Simulation summary

Compound  Symmetry  Case  Theory  Remark  Highest Γ-point phonon frequency [1/cm]
ordered AlP0.4As0.2Sb0.4  R3m, No. 160  -3% equibiaxial strain in (0001)  DFT-PBEsol  without LO-TO splitting  438